Simulation summary

formula	system	functional	average O–C bond length over 2 bonds to the defect O [Å]	total spin magnetic moment [Bohr magnetons]
cubic diamond (C)	oxygen–aluminum complex (O_{C}–Al_{C}), q = 0, point group Cs	DFT-r2SCAN	1.459	1